Task: estimate the r2SCAN+rVV10 result for the band of the bend of SiH bonded to three Si (4 modes per cell) at the reacting site after the step SiH2Cl2(g) → SiH2Cl* + Cl* (at two bonded surface atoms (bare Ge and bare Ge)) on otherwise hydrogen-terminated Si(110) surface (1.3 nm² cell) (remark: not checked against measurements; this method's intensities are noisy on Si and Ge, and weak ones by twofold or more; the product may have lower forms).
Answer: surface-normal component of the infrared intensity per cell 2.0 km/mol